{"formula": "reaction AlCpCl* → Al(Cp)* + Cl* on Al/Ir-terminated IrAl(110)", "xc": "rev-vdW-DF2", "remark": "this method puts whole depositions too far uphill", "energy change of the surface reaction, each species adsorbed on its own [eV]": 0.79}
{"formula": "amorphous multicomponent oxide with In, Ga and Zn cations in a mole ratio of 2:1:3", "case": "O atom (bonded to 2 In and 2 Zn; 3.90 Å from the defect) at interstitial H (charge -1; as H on metal; nearest metals In at 1.8 Å, In at 2.5 Å, In at 2.9 Å, In at 3.2 Å and Zn at 3.3 Å)", "xc": "HSE06 on r2SCAN geometries", "remark": "such values missed their lab check; a learned potential made the glass; usually not the lowest form at this charge; the sign means little, as η is near 1", "¹⁷O C_Q [MHz]": 2.79}